Simulation summary

Crystal & Symmetry & Theory & V/N [Å^3/atom] \\
\hline
Na3Pm2TmSe6 & C2/m & r2SCAN+rVV10 & 25.8 \\
Ni9 Sn1 Zr2 & P4/mmm & r2SCAN meta-GGA & 12.7 \\
VFeNiRh & Pmmm & r2SCAN meta-GGA & 12.3 \\
Ba1 Ga1 Ni1 Sr1 & R3m & r2SCAN+rVV10 & 33.4 \\